Calculated properties

amorphous In-Ga-Zn oxide (In:Ga:Zn = 2:1:3), O atom (bonded to 4 Zn; 2.89 Å from the defect) at an O vacancy holding two H (charge 0; as two H on metals; the missing O was bonded to 1 Ga and 3 Zn; nearest metals Zn at 1.9 Å, Zn at 2.0 Å, Zn at 2.5 Å, Ga at 3.2 Å and Zn at 3.3 Å) by r²SCAN (remark: not checked against measurements; a learned potential made the glass; with the core hole its sign may differ) => initial-state O 1s binding-energy shift (relative to its element's mean in the defect-free film) 0.13 eV, initial-state O 1s binding-energy shift (relative to the same atom without the defect) 0.03 eV
a free-standing (0001) film of 7 cation layers cut from wurtzite (P63mc) ZnO, 2×2 cell, with 2 × (OH⁻ added on the positive face and H⁺ added on the negative face), doped with 1 Ga for Zn and 1 N for O per 36 Å² cell, dopants in the outermost cation layer at the polarization's negative face by r²SCAN+rVV10 (remark: this method missed its lab check) => segregation energy from the film's middle (negative if favorable) -1.267 eV per Ga
RuAl(110) with 4.0 chlorine atoms per square nanometre on the terrace, etch step *RuCl3 + *Cl → RuCl4(g) (the Ru is an adatom, and takes Cl from the terrace), cell area 1.00 nm² by r²SCAN+rVV10 (remark: not checked against measurements; r2SCAN+rVV10's magnetism here may be an artefact) => reaction energy (to the adsorbed products, before desorption) -0.50 eV
hydroxylated hexagonal La₂O₃(0001) with a surface OH concentration of 10.0 × 10¹⁴ cm⁻², Zr atom (in C4H13N2OZr; bonded to 2 N and O, and to 3 O of the surface) of the adsorbed product of the step O-Zr(NMe2)3* + H2O → O-Zr(NMe2)2(OH)* + HNMe2 (earlier: Zr(NMe2)4 binds at O-H and loses NMe2 as HNMe2), 0.83 nm⁻² coverage by r²SCAN on r²SCAN+rVV10 geometries (remark: one of several forms of this termination; the surface is metastable, as it has a lower form; the product may have lower forms; a little less sure, as it converged slowly) => Bader charge of Zr (with the core hole, counting its charge) 2.55 e, adsorbate's gain of Bader electrons with the core hole (which overstates the charge transfer) 0.40
N₂H₄* → 2 NH₂* on Cp-precovered Ir(111) (1.9 Cp/nm²), A = 1.61 nm² by harmonic transition-state theory on optB88-vdW//rev-vdW-DF2 (remark: the same calculation in rev-vdW-DF2 missed its lab check on clean surfaces' barriers; the layer has a lower arrangement that the search missed) => log10 of the forward rate constant in s⁻¹ (200 °C) 8.5, log10 of the forward rate constant in s⁻¹ (300 °C) 9.1, log10 of the forward rate constant in s⁻¹ (400 °C) 9.6
tetragonal strontium titanate, Ni substitutional on Ti, charge 0, atom: O with 1 Ni at 1.91 Å, 1 Ti at 1.97 Å and 4 Sr at 2.67 to 2.77 Å, 1.9 Å from the defect by PBEsol ΔSCF on r²SCAN geometries (remark: such values missed their lab check) => core-level O 1s binding-energy shift (relative to the same site in the perfect crystal) 0.03 eV, core-level O 1s binding-energy shift (relative to the mean over O's sites in the perfect crystal) 0.02 eV
hydroxyl-covered monoclinic HfO₂(001) with a bridging OH density of 7.6 × 10¹⁴ cm⁻², C atom (in CHO2; bonded to H and 2 O) of reacted HCOOH (split into CHO2 (on Hf) and H (on O)), 0.95 nm⁻² coverage by PBEsol ΔSCF on r²SCAN+rVV10 geometries (remark: its lab check passed, but had no case like this; other products may be lower; less sure, as electrons probably drifted into a level that the hole pulls down) => core-level C 1s binding energy (from the vacuum level of the adsorbate-free surface, calibrated to one measured line) 293.48 eV
m-zirconia, F interstitial neighboring a Ti substitutional on Zr, charge -2, spin 1/2, about C1 symmetry, nucleus: Ti with 7 O at 1.97 to 2.44 Å, part of the defect and with the most spin by HSE06 => net spin on the atom (in its Voronoi cell) 0.903 electrons, net s spin on the atom (in its PAW sphere) 0.006 electrons, net p spin on the atom (in its PAW sphere) 0.007 electrons, net d spin on the atom (in its PAW sphere) 0.862 electrons
wurtzite ZnO with Y on 12.5% of the cation sites and compensating vacancies on 6.25% of the cation sites, stress-free, one quasi-random Zn39Y6O48 cell, uniform polarization reversal through the layered hexagonal structure by PBEsol (remark: the same calculation in r2SCAN+rVV10 missed its lab check; includes an atom's hop to another site; real films switch at far lower fields) => intrinsic coercive field from the path's steepest slope (forward) 16.2 MV/cm, intrinsic coercive field from the path's steepest slope (backward) 13.6 MV/cm
diamond-cubic Ge (Fd-3m), S on Ge's site next to a vacancy of Ge, net spin 0 μB at charge 0 and 1 μB at charge -1 by HISS (remark: the spin is unsure; such values missed their lab check) => relaxation energy (charge 0, from the geometry of charge -1) 0.10 eV, Huang Rhys factor (charge 0, from the geometry of charge -1) 9.8, effective phonon energy (charge 0, along the 0/-1 configuration coordinate) 10 meV, relaxation energy (charge -1, from the geometry of charge 0) 0.13 eV, Huang Rhys factor (charge -1, from the geometry of charge 0) 12, effective phonon energy (charge -1, along the 0/-1 configuration coordinate) 11 meV
In-Ga-Zn oxide (amorphous, 1:2:1 metal atomic ratio), Zn atom (bonded to 3 O; to 4 O without the defect; 1.72 Å from the defect) at an O vacancy (charge 0; the missing O was bonded to 1 In, 1 Ga and 1 Zn; nearest metals Ga at 1.7 Å, Zn at 1.7 Å, In at 2.9 Å, Ga at 3.1 Å and Ga at 3.2 Å) by r²SCAN (remark: not checked against measurements; a learned potential made the glass; includes a lasting rearrangement of the glass; with the core hole its sign may differ) => initial-state Zn 1s binding-energy shift (relative to its element's mean in the defect-free film) 0.30 eV, initial-state Zn 1s binding-energy shift (relative to the same atom without the defect) 0.76 eV
4H-SiC (P63mc), B on Si's site next to B on Si's site, 4H polytype, charge 0, C1 symmetry, local vibrational mode: the 4th highest of 4, mostly of atoms other than the defect's B and B, in a phonon gap by r²SCAN => share of the mode's kinetic energy (on a C 1.64 Å from the defect's B, the higher in share of 2 such) 0.35, share of the mode's kinetic energy (on a C 1.64 Å from the defect's B, the lower in share of 2 such) 0.27, share of the mode's kinetic energy (on the defect's B with the longer distance to its nearest C) 0.07
OH-terminated α-cristobalite SiO₂(101), 4.9 single SiOH/nm², reaction O-Ni(iPr-amd)* + H2S → O-Ni(SH)* + HiPr-amd (co-reactant's ligand exchange; following O-H* + Ni(iPr-amd)2 → O-Ni(iPr-amd)* + HiPr-amd; the grafted Ni is bonded to one O and one OH of the surface; iPr-amd = N,N'-diisopropylacetamidinato), surface supercell of 1.63 nm² by rev-vdW-DF2//r²SCAN+rVV10 (remark: not checked against measurements; the reference surface isn't in its lowest form; the reference surface relaxed to a lower form) => adsorption energy before reaction (negative if bound) -0.72 eV, reaction energy (from the separated reactants to the separated products) 0.67 eV, reaction energy (from the separated reactants to the adsorbed products, before desorption) -0.76 eV, desorption energy of the gaseous product 1.43 eV
interstitial Rh in amorphous TeO₂, q = -1, average of the lowest-energy sites of the cells by r²SCAN (remark: this method missed its lab check; a learned potential made the glass) => distance from Rh to its nearest atom 2.06 Å
(001)-oriented polar orthorhombic ZrO₂ (space group Pca2_1) between short-circuited titanium-terminated TiN(111) electrodes, 8 cation planes thick, rock-salt TiN strained to fit the film, abrupt single-domain model, polarization counted from cubic fluorite, with 1/2 O added and 1/2 H added for each outermost cation at its top interface by RPBE on r²SCAN+rVV10 geometries (remark: not checked against measurements) => energy difference between the polarities (polarized up minus down) -0.28 J/m²
tetragonal zirconium silicate (ZrSiO₄) (I4₁/amd, No. 141), C substitutional on Si, best-case growth conditions for incorporation, μ_C = -1.89 eV and μ_Si = -7.11 eV with the elemental standard states as zero by r²SCAN with HSE06 band edges (remark: not checked against measurements) => formation energy with Fermi level at valence band top (charge +2) -0.44 eV, formation energy with Fermi level at valence band top (charge 0) 1.12 eV, formation energy with Fermi level in mid gap 1.12 eV